Computed values

r²SCAN+SOC predicts that a Ga-for-Al substitution (GaAl) (site 2 of 5) in La2AuAl7 (#99) (1-in-28 replacement) (remark: doubtful: it includes the strain energy of another functional's geometry) has a substitution energy of -0.40 eV.